Simulation summary

## intrinsic stacking fault on (111) in a random diamond-cubic Si0.333Ge0.667 alloy, without solute segregation
r²SCAN results
expansion normal to the fault: 0.038 Å

## CH3 adsorbate on Mo(110)
optB88-vdW//rev-vdW-DF2 results
remark: the same calculation in rev-vdW-DF2 missed its lab check
adsorption energy (negative if bound): -2.58 eV
formation energy (against CH4(g) and H2(g)): -0.16 eV

## wurtzite GaN [P63mc], interstitial Pt, in its lowest form at each charge
DD-r²SCAN results
remark: not checked against measurements
transition level above valence band (+2/+1): 0.88 eV
pressure coefficient of the transition level's height above the valence band (+2/+1): -3 meV/GPa
pressure coefficient of the transition level's depth below the conduction band (+2/+1): 41 meV/GPa

## H at an interstitial site in amorphous Ga-Zn oxide (Ga:Zn = 1:5 at. ratio), averaged over samples
DD-PBE0 + transition-state theory with r²SCAN prefactors results
remark: a learned potential made the glass; the activation energy is too high, to judge by measurements
activation energy of the defect's diffusivity (charge +1, 100 to 400 °C): 1.27 eV

## bare CoSi2(111) slab whose topmost trilayer is Si–Co–Si, surface Co atom (bonded to 7 Si, and to C of the adsorbate; 0.3 Å below the adsorbate-free surface's top heavy atom) beside intact adsorbed W(CO)6, coverage 0.91 × 10¹⁴ cm⁻²
r²SCAN ΔSCF on r²SCAN+rVV10 geometries results
remark: its lab check passed, but had no case like this; partly dissociated, with a bond stretched by over 18%; its calibration, in a metal, may not carry over; at best metastable, as a reacted form is lower
core-level Co 2p3/2 binding energy (from the Fermi level, calibrated to one measured line): 779.07 eV

## CH3NCH2CH2N adsorbed on Al/Ni-terminated NiAl(110)
rev-vdW-DF2 results
shortest bond from adsorbate N to surface Al: 1.90 Å
shortest bond from adsorbate N to surface Ni: 1.99 Å
C-N bond length within the adsorbate: 1.47 Å
C-C bond length within the adsorbate: 1.53 Å

## interstitial H in amorphous In-Ga-Zn oxide (In:Ga:Zn = 5:1:3), 168-atom sample no. 6
r²SCAN + transition-state theory results
remark: a learned potential made the glass; the activation energy is too high, to judge by measurements
log10 of the defect's diffusivity in cm²/s (charge +1, at 100 °C): -18.3
log10 of the defect's diffusivity in cm²/s (charge +1, at 200 °C): -14.7
log10 of the defect's diffusivity in cm²/s (charge +1, at 300 °C): -12.3
log10 of the defect's diffusivity in cm²/s (charge +1, at 400 °C): -10.7

## slab model of the monoclinic ZrO2 (-101) surface (P21/c, free-standing, 8 cation layers), uncovered surfaces, 2×1 periodic cell
r²SCAN+rVV10 results
remark: not checked against measurements; the k-mesh can miss a band edge
ionisation energy (mean of both faces): 6.72 eV
electron affinity (mean of both faces): 2.38 eV
calculated band gap (counting any surface states): 4.35 eV

## a 6-atom Bi cluster on Ru(0001), with a quarter layer of O in hcp hollows (2×2), lowest form found, unreacted with the surface
PBEsol results
remark: the same calculation in r2SCAN+rVV10 missed its lab check; a larger cell may hold a lower, longer shape
binding energy per atom against isolated adatoms (positive if bound): -0.46 eV
energy to detach one atom as an isolated adatom: -1.59 eV
binding energy per atom against free atoms (positive if bound): 3.60 eV
energy to split into adsorbed clusters of 4 and 2 atoms: -1.73 eV
energy to split into adsorbed clusters of 3 and 3 atoms: -2.58 eV

## Al(C2H5)3 adsorbed on Al-terminated RuAl(100) precovered with 2.5 acac per nm², 1.61 nm² cell, acac: acetylacetonate
RPBE//rev-vdW-DF2 results
remark: the same calculation in rev-vdW-DF2 missed its lab check on clean surfaces
adsorption energy (negative if bound): 1.49 eV

## Zn and Zr co-doped wurtzite GaN (12.5% and 12.5% of cation sites, respectively), 0 GPa, Ga36Zn6Zr6N48 quasirandom supercell, single configuration, one polar domain
r²SCAN+rVV10 results
remark: not checked against measurements
piezoelectric constant e33: 1.69 C/m²
piezoelectric constant e31: -0.61 C/m²
piezoelectric constant e15: -0.29 C/m²
piezoelectric constant e31,f of a clamped film: -1.29 C/m²

## bare Si(001) slab with the (2×1) reconstruction, band of the antisymmetric C-H stretch of CH3 bonded to Si (2 modes per cell) at the reacting site after the step SiH3CH3(g) → SiH2CH3* + H* (at neighbouring atoms of two dimers in one row (bare Ge and bare Ge)), A_cell = 2.4 nm²
rev-vdW-DF2 results
remark: not checked against measurements; the product may have lower forms
infrared intensity (per cell, field normal to the surface): 0.9 km/mol

## the gas-phase reaction Mo(nPr)Cl5 → MoCl5 + nPr
ωB97M(2)//PBE0-D3(BJ) results
bond dissociation enthalpy at 298 K: 89.1 kJ/mol

## gaseous Mo(CO)(PH3), name: carbonyl(phosphine)molybdenum
B2GP-PLYP-D3(BJ)//ωB97X-D3(BJ) results
remark: the singlet is spin-contaminated, so the true gap is probably about twice this; a ground state's spin is unsure; the neutral has a lower form
electronic energy of the singlet relative to the triplet: 0.17 eV

## clean tungsten (110) surface, ordered monolayer of the phosphonic acid C2H7O3P (R-PO(OH)2 → RPO3H* + ½ H2, R = ethyl), surface density 4.04 molecules per nm², 2 in each cell
rev-vdW-DF2 results
remark: this kind of calculation missed its lab check
monolayer thickness (from the uncoated surface's top atom to the molecules', not counting H): 5.0 Å

## amorphous Si2N2O substrate exposing 1.7 NH2, 3.4 OH and 3.4 NH sites per square nanometer, reaction PH2(tBu) → C4H10P* + H* (by P-H scission, with the H going to the surface's N or O, opening one of the surface's Si-N bonds; PH2(tBu) = (tert-butyl)phosphine), 1.18 nm² periodic slab, gas held at 10 Pa
transition-state theory on r²SCAN+rVV10 results
remark: this method missed its lab check on sticking probabilities; its edge-sharing tetrahedra may be unusually reactive; one patch of a glass that a learned potential made; the product can fall back, so it assumes a further step that takes 1 s; the slab has a lower form
log10 of the net rate per site in s⁻¹, ignoring competing reactions (150 °C): -15.7
log10 of the net rate per site in s⁻¹, ignoring competing reactions (250 °C): -12.8
log10 of the net rate per site in s⁻¹, ignoring competing reactions (350 °C): -11.0
log10 of the net rate per site in s⁻¹, ignoring competing reactions (450 °C): -11.0

## gas-phase dissociative electron attachment e⁻ + GaH2(OEt) → GaH(OEt) + H⁻
PBE0-D3(BJ)//ωB97X-D3(BJ) results
remark: not checked against measurements
thermochemical threshold energy at 0 K: 2.63 eV

## CNH adsorbed on Ti5Si3(0001) exposing both Si and Ti atoms
RPBE//rev-vdW-DF2 results
remark: the same calculation in rev-vdW-DF2 missed its lab check; its magnetic state may differ from rev-vdW-DF2's; the program warned about an electronic state
formation energy (against CH4(g), NH3(g) and H2(g)): 1.06 eV

## ScF3 [R-3c]
optB88-vdW//rev-vdW-DF2 results
remark: not checked against measurements; has imaginary modes
harmonic free energy of formation at 200 °C (from solid Sc and F2 gas at 1 bar): -3.851 eV/atom
harmonic free energy of formation at 300 °C (from solid Sc and F2 gas at 1 bar): -3.792 eV/atom
harmonic free energy of formation at 400 °C (from solid Sc and F2 gas at 1 bar): -3.735 eV/atom

## am-InGaZnO4, O atom (neighbours Ga at 1.86 Å (which has 3 O), In at 2.10 Å (6 O), In at 2.25 Å (6 O); 2.81 Å from the defect) at interstitial H (charge -1; as H on metal; nearest metals Ga at 1.6 Å, Zn at 2.9 Å, Ga at 3.2 Å, In at 3.2 Å and Ga at 3.3 Å)
LAK on r²SCAN geometries results
remark: such values missed their lab check; a learned potential made the glass; usually not the lowest form at this charge
quadrupole coupling C_Q of ¹⁷O: 4.98 MHz
field-gradient asymmetry η: 0.30

## Si nitride Si-N scission by H3PO4 (Si(OH)2F-NHSiH3 cluster, aqueous phase), 1 M etchant, 3 more waters treated explicitly, associative channel
ωB97M-V/C-PCM//B3LYP-D4 results
remark: this method missed its lab check
Gibbs energy of the product complex relative to the separated reactants (25 °C): -30.8 kJ/mol

## MgO [Fm-3m], Au on Mg's site, charge +1, 2 unpaired electrons, no free-carrier scattering, 1e20 defects/cm³
HSE06 (partly with r²SCAN force constants) + T-matrix and Boltzmann transport results
remark: the same calculation in r2SCAN missed its lab check on dopants that give free carriers; the defect's scattering is probably a little low; leaves out scattering by the defect's spin or reorientation
mean phonon-defect scattering rate (2 THz): 7.6 ns⁻¹
mean phonon-defect scattering rate (3 THz): 120 ns⁻¹
mean phonon-defect scattering rate (4 THz): 470 ns⁻¹
mean phonon-defect scattering rate (6 THz): 82 ns⁻¹
mean phonon-defect scattering rate (8 THz): 52 ns⁻¹
mean phonon-defect scattering rate (12 THz): 150 ns⁻¹

## BN [F-43m], Zr on B's site at the intrinsic stacking fault on (111), charge +1
r²SCAN results
Bader charge of Zr (on the site nearest the fault plane): 2.29 e
distance from Zr to its nearest atom (on the site nearest the fault plane): 1.924 Å
Bader charge of Zr (far from the fault): 2.26 e
distance from Zr to its nearest atom (far from the fault): 1.907 Å

## process TaF5(OH2)(g) + e⁻ → TaF4(OH2)(g) + F⁺(g) + 2e⁻
PBE0-D3(BJ)//ωB97X-D3(BJ) results
remark: not checked against measurements
thermochemical threshold energy at 0 K: 23.54 eV

## an isolated pair of neutral As and Pt atoms, lowest electronic state found, relative to the separate atoms
scalar-relativistic CCSD(T) results
remark: not checked against measurements; lacks spin-orbit coupling, which matters here
interaction energy (1.8 Å apart): -0.313 eV
interaction energy (2 Å apart): -2.961 eV

## amorphous SiO2 surface with a coverage of 4.1 OH/nm², etch step (*O)2SiF2 + NH3(g) → (*O)SiF2(NH2) + *OH (NH3 breaking the Si-O back bond; once the site has reacted with 1 HF), cleavage of the 1.59 Å bond of the Si initially coordinated by F at 1.57 and 1.58 Å and O at 1.59 and 1.61 Å, cell area 1.45 nm²
r²SCAN+rVV10 results
remark: one patch of a glass that a learned potential made; one site of one small amorphous model; other bonds change too; the saddle covers only part of the step; the surface is metastable, as it has a lower form
change in the cell's outward dipole (at the transition state, from the surface before the step): 0.13 e Å

## N dangling bond (backed by three Ga) with added H near the interface of SiO2 on the polar faces of GaN, N-face GaN(000-1)/SiO2, interface no. 2, 1.1 Å on the GaN side
HISS results
remark: one site in one model; a lower structure may be missing; not checked against measurements
passivation reaction energy (negative if exothermic) exchanging atoms with H2 molecules (Fermi level at mid-gap of GaN): -2.77 eV

## gaseous GeCl2(py)⁺, doublet, cation of: dichloro(pyridine)germanium
ωB97X-D3(BJ) results
zero-point energy: 2.594 eV

## B19 WIr
LAK results
remark: not checked against measurements
product ρλ of resistivity and mean free path (constant mean free path, along a): 7.12 ×10⁻¹⁶ Ω m²
product ρλ of resistivity and mean free path (constant mean free path, along b): 7.24 ×10⁻¹⁶ Ω m²
product ρλ of resistivity and mean free path (constant mean free path, along c): 9.70 ×10⁻¹⁶ Ω m²
product ρλ of resistivity and mean free path (constant mean free path, averaged over directions): 7.86 ×10⁻¹⁶ Ω m²

## the gas-phase reaction AlH(CH3)Cl → Al(CH3) + HCl
transition-state theory on ωB97M-V//PBE0-D3(BJ) with Lindemann falloff results
remark: this method missed its lab check on main-group rates
log10 of the rate constant in s⁻¹ (300 °C, in 100 Pa of N2): -14.1

## bare (100) face of TiN, reaction [C6H6N]* + Ru(dmbd)(CO)3 → [C6H6N]Ru(dmbd)(CO)2* + CO (Ru(dmbd)(CO)3 = tricarbonyl(2,3-dimethylbutadiene)ruthenium) at a full inhibitor layer of aniline (bound by aniline → C6H6N* + ½ H2; 4.5 per nm²), 1.78 nm² periodic slab, gas held at 10 Pa
transition-state theory on rev-vdW-DF2//r²SCAN+rVV10 results
remark: not checked against measurements; from a constrained structure, not a true saddle; its electronic state is in doubt; the final products' energy is unknown; with estimated vibrations
log10 of the net rate per site in s⁻¹, ignoring competing reactions (150 °C): -59.7
log10 of the net rate per site in s⁻¹, ignoring competing reactions (250 °C): -49.0
log10 of the net rate per site in s⁻¹, ignoring competing reactions (350 °C): -41.6

## layered hexagonal (held flat) AlN with Mg on 4.17% of the cation sites and Ta on 2.08% of the cation sites, stress-free, one quasi-random Al45Mg2TaN48 cell
r²SCAN+rVV10 results
effective coordination number of Al: 4.7
mean bond length of Al: 1.947 Å
effective coordination number of Mg: 4.9
mean bond length of Mg: 2.066 Å
effective coordination number of Ta: 4.8
mean bond length of Ta: 1.990 Å